transition-state theory on optB88-vdW//r2SCAN+rVV10 (no better than guessing on published processes) predicts that the initial uptake of tricarbonyl(trimethylenemethane)ruthenium after the inhibitor aniline (100 Pa; a full layer wherever it stays) on clean W(110) vs. amorphous SiO2 with 4.1 OH/nm² (precursor at 10 Pa) (remark: r2SCAN+rVV10 missed its lab check on sticking probabilities; first steps on ideal surfaces, not a film's selectivity; one patch of a glass that a learned potential made; the reference surface relaxed to a lower form; the slab has a lower form; this approach missed its lab check on selectivity; uptake on W(110) may be too high) has a log10 of the uptake selectivity for W(110) over SiO2 (ratio of rates) at 150 °C of 4.6.